Computed values

[DFT-HSE06] Zn2InPN4 [Pmn21]: ΔE_f = -0.4 eV/atom
[DFT-r2SCAN] LaPd2Ge3 [I4/mmm]: atomic volume = 20 A^3/atom
[r2SCAN+rVV10] antifluorite K2O: net magnetization = 0.0 μB/atom
[derived from HSE06, and from the study of doping limits (r2SCAN, against HSE06's band edges)] Ag2MoO4 [P-1]: Fermi energy range ΔE_F between the two doping limits = 0.72 eV